First-principles data

Compound & Symmetry & Method & Remark & Result \\
\hline
Fe(SeO$_{4}$)F & #15 & r2SCAN+U and HSE06 & - & highest LO frequency of the IR-active modes 975 1/cm \\
LaZn$_{3}$P$_{3}$ & #194 & DFT-r2SCAN & has imaginary modes & frequency of the most unstable phonon mode -23 1/cm; frequency of the highest phonon mode 354 1/cm \\